Calculated properties

1. CaInAs (P63/mmc): r2SCAN meta-GGA V/N 25.6 A^3/atom
2. O6Sc2TiY (R32), at a pressure of 10 GPa: DFT (PBE) largest local spin magnetic moment μ_spin 0.861 Bohr magnetons